Simulation summary

At the HSE06@PBE level, CSiO4 [I4_1md, tetragonal] (-1.2% uniaxial strain along [110]) shows a calculated band-gap energy of 7.13 eV.